Simulation summary

When the reaction O-H* + AlMe3 → O-AlMe2* + CH4 (first ligand exchange) on wurtzite-phase ZnO(10-10) carrying 3.0 terminal OH/nm², 3.0 bridging OH/nm² and 3.0 H2O/nm² (1.34 nm² cell) is calculated with transition-state theory on ωB97M-V//r2SCAN+rVV10 (remark: r2SCAN+rVV10 missed its lab check on barriers), the log10 of the rate coefficient in s⁻¹ for crossing the barrier out of the adsorbed state at 100 °C is 5.1, the log10 of the rate coefficient in s⁻¹ for crossing the barrier out of the adsorbed state at 200 °C is 6.8, the log10 of the rate coefficient in s⁻¹ for crossing the barrier out of the adsorbed state at 300 °C is 7.9 and the log10 of the rate coefficient in s⁻¹ for crossing the barrier out of the adsorbed state at 400 °C is 8.7. When the reaction O-Si(SiCl3)(OH)2* + H2O → O-Si(OH)3* + SiHCl3 (co-reactant's ligand exchange; following O-H* + Si2Cl6 → O-Si(SiCl3)Cl2* + HCl and then O-Si(SiCl3)Cl2* + H2O → O-Si(SiCl3)Cl(OH)* + HCl and then O-Si(SiCl3)Cl(OH)* + H2O → O-Si(SiCl3)(OH)2* + HCl; the grafted Si is bonded to one O of the surface; SiCl3 = trichlorosilyl) on α-cristobalite SiO2(101) surface with 4.9 single silanol groups/nm² (1.63 nm² cell) is calculated with transition-state theory on RPBE//r2SCAN+rVV10 (remark: r2SCAN+rVV10 missed its lab check on barriers; a higher saddle may lie on the way), the common logarithm of the rate coefficient in s⁻¹ for reaction from the adsorbed state at T = 300 °C is -2.4 and the common logarithm of the rate coefficient in s⁻¹ for reaction from the adsorbed state at T = 400 °C is -0.3. We ran transition-state theory on r2SCAN+rVV10 on the ligand transfer F* + Hhfac → hfac* + HF, which hands hfac to the added Al atom (originally bonded to 5 F) on α-AlF3(01-12) with one extra AlF3 formula unit (1.92 nm² cell) (remark: this method missed its lab check on barriers; a higher saddle may lie on the way; a lower path may exist; the barrier may be largely the molecule's release from another site; the products lie above the transition state) and found that its log10 of the unimolecular rate constant in s⁻¹ at 150 °C, adsorbed state to transition state is -11.8, its log10 of the unimolecular rate constant in s⁻¹ at 250 °C, adsorbed state to transition state is -7.1 and its log10 of the unimolecular rate constant in s⁻¹ at 350 °C, adsorbed state to transition state is -4.0. We ran transition-state theory on HSE06-D3(BJ)//r2SCAN+rVV10 on the reaction C(CH3)3* → H* + CH2C(CH3)2(g) (β-hydride elimination; the group's β H atom goes to the As atom that bore the alkyl) at two atoms of one trimer (As-C(CH3)3 and bare As) on otherwise clean GaAs(111)B-2×2 (1.66 nm² cell) (remark: not checked against measurements; other bonds change too) and found that its base-10 logarithm of the rate constant (s⁻¹) at 400 °C, with the start of the path as the reference state is 5.0, its base-10 logarithm of the rate constant (s⁻¹) at 550 °C, with the start of the path as the reference state is 6.8 and its base-10 logarithm of the rate constant (s⁻¹) at 700 °C, with the start of the path as the reference state is 8.0. When the reaction N-H* + BCl3 → N-BCl2* + HCl (first ligand exchange) on NH2/H-terminated AlN(10-10) (one NH2 per surface Al, one H per surface N) (0.93 nm² cell) is calculated with transition-state theory on RPBE//r2SCAN+rVV10 (remark: r2SCAN+rVV10 missed its lab check on barriers; the products lie above the transition state), the common logarithm of the rate coefficient in s⁻¹ for reaction from the adsorbed state at T = 400 °C is 11.8. When the reaction SnCl3* → SnCl2* + Cl* (decomposition of an adsorbed fragment; the group's Cl moves to a surface Si atom that is three or more bonds from its site, and its Sn atom bonds to a surface Si atom that is three or more bonds from its site) at neighbouring atoms of two dimers in one row (Si-SnCl3 and Si-Cl) on otherwise clean Si(001)(2×1) (2.36 nm² cell) is calculated with transition-state theory on r2SCAN+rVV10 (remark: this method missed its lab check on barriers; a state with two lone dangling bonds may have a lower, spin-polarized form; the surface rearranged as it relaxed), the barrier-crossing rate constant at 400 °C expressed as log10(k/s⁻¹) is 8.0, the barrier-crossing rate constant at 600 °C expressed as log10(k/s⁻¹) is 9.0, the barrier-crossing rate constant at 800 °C expressed as log10(k/s⁻¹) is 9.7 and the barrier-crossing rate constant at 1000 °C expressed as log10(k/s⁻¹) is 10.1. When the reaction SiH2CH3* → SiH2* + CH3* (decomposition of an adsorbed fragment; the group's CH3 moves to a surface Si atom that is two bonds from its site, and its Si atom bonds to a surface Ge atom that is two bonds from its site) at the two atoms of one dimer (Si-SiH2CH3 and Si-H) on otherwise clean Si0.5Ge0.5(001)-2×1 with its in-plane lattice constant fixed to that of Si (strain −2.0%) (2.36 nm² cell) is calculated with transition-state theory on HSE06-D3(BJ)//r2SCAN+rVV10 (remark: r2SCAN+rVV10 missed its lab check on barriers; a lower path may exist; a state with two lone dangling bonds may have a lower, spin-polarized form; may be too high, as neighbouring dimers tilt alike at a saddle; one random arrangement of the alloy; the reference surface relaxed to a lower form), the decadic logarithm of the kinetic constant for passing over the barrier, k in s⁻¹, at 400 °C is 2.5, the decadic logarithm of the kinetic constant for passing over the barrier, k in s⁻¹, at 600 °C is 4.7, the decadic logarithm of the kinetic constant for passing over the barrier, k in s⁻¹, at 800 °C is 6.1 and the decadic logarithm of the kinetic constant for passing over the barrier, k in s⁻¹, at 1000 °C is 7.0. We ran transition-state theory on rev-vdW-DF2//r2SCAN+rVV10 on the reaction Cl* + H* → HCl(g) (recombinative desorption) at two top atoms that face each other across a trough (Ga-Cl and P-H) on otherwise uncovered GaP(110) (1.25 nm² cell) (remark: r2SCAN+rVV10 missed its lab check on barriers; the products lie above the transition state; the saddle may be that of another motion) and found that its barrier-crossing rate constant at 400 °C expressed as log10(k/s⁻¹) is 6.6, its barrier-crossing rate constant at 550 °C expressed as log10(k/s⁻¹) is 7.9 and its barrier-crossing rate constant at 700 °C expressed as log10(k/s⁻¹) is 8.8. When the reaction H* + H* → H2(g) (recombinative desorption) at two top atoms that face each other across a trough (Al-H and Sb-H) on otherwise clean AlSb(110) (1.61 nm² cell) is calculated with transition-state theory on RPBE//r2SCAN+rVV10 (remark: r2SCAN+rVV10 missed its lab check on barriers), the decadic logarithm of the kinetic constant for passing over the barrier, k in s⁻¹, at 400 °C is 9.1, the decadic logarithm of the kinetic constant for passing over the barrier, k in s⁻¹, at 550 °C is 9.8 and the decadic logarithm of the kinetic constant for passing over the barrier, k in s⁻¹, at 700 °C is 10.3. We ran transition-state theory on RPBE//r2SCAN+rVV10 on the reaction PHC(CH3)3* → PC(CH3)3* + H* (decomposition of an adsorbed fragment; the group's H moves to a surface Ge atom that is bonded to its site, and its P atom bonds to a surface Ge atom that is bonded to its site) at neighbouring atoms of two dimers in one row (Ge-PHC(CH3)3 and Ge-H) on otherwise clean Ge(001)-(2×1) surface (2.56 nm² cell) (remark: r2SCAN+rVV10 missed its lab check on barriers) and found that its decadic logarithm of the kinetic constant for passing over the barrier, k in s⁻¹, at 300 °C is 5.1, its decadic logarithm of the kinetic constant for passing over the barrier, k in s⁻¹, at 400 °C is 6.3 and its decadic logarithm of the kinetic constant for passing over the barrier, k in s⁻¹, at 500 °C is 7.2. We ran transition-state theory on HSE06-D3(BJ)//r2SCAN+rVV10 on the reaction Ta-N-H* + TaCl5 → Ta-N-TaCl4* + HCl (next cycle's ligand exchange; following N-H* + TaCl5 → N-TaCl4* + HCl and then N-TaCl4* + NH3 → N-TaCl3(NH2)* + HCl and then N-TaCl3(NH2)* + NH3 → N-TaCl2(NH2)2* + HCl and then N-TaCl2(NH2)2* + NH3 → N-TaCl(NH2)3* + HCl and then N-TaCl(NH2)3* + NH3 → N-Ta(NH2)4* + HCl; the grafted Ta is bonded to one NH of the surface) on β-Si3N4(0001) with NH2 at 6.0 × 10¹⁴ cm⁻² and NH at 6.0 × 10¹⁴ cm⁻² (1.50 nm² cell) (remark: r2SCAN+rVV10 missed its lab check on barriers; a lower path may exist; the products lie above the transition state; the saddle may be that of another motion) and found that its common logarithm of the rate coefficient in s⁻¹ for reaction from the adsorbed state at T = 100 °C is 6.4, its common logarithm of the rate coefficient in s⁻¹ for reaction from the adsorbed state at T = 200 °C is 7.9, its common logarithm of the rate coefficient in s⁻¹ for reaction from the adsorbed state at T = 300 °C is 8.9 and its common logarithm of the rate coefficient in s⁻¹ for reaction from the adsorbed state at T = 400 °C is 9.6. We ran transition-state theory on rev-vdW-DF2//r2SCAN+rVV10 on the reaction AsH2C(CH3)3(g) + Cl* → AsHC(CH3)3* + HCl(g) (exchange with a surface group; the molecule's H atom bonds to the surface group's Cl atom, and the rest of the molecule stays on the surface) at a surface In atom on otherwise clean InP(111)A-2×2 (a neighbouring P bears H, 1.80 nm² cell) (remark: not checked against measurements; the products lie above the transition state) and found that its log10 of the rate coefficient in s⁻¹ for crossing the barrier out of the adsorbed state at 400 °C is 4.1, its log10 of the rate coefficient in s⁻¹ for crossing the barrier out of the adsorbed state at 550 °C is 5.7 and its log10 of the rate coefficient in s⁻¹ for crossing the barrier out of the adsorbed state at 700 °C is 6.8.